{"compound": "TeSe3O8", "space_group": "Pm", "method": "r²SCAN+D3(BJ)", "remark": "doubtful", "conduction-band effective mass [m_0]": 1.83}
{"compound": "Bi4Sb2Se4Te5", "space_group": "Cm", "system": "free-standing 2D crystal, 2 ML", "method": "rVV10", "conduction-band effective mass [m_0]": 0.10}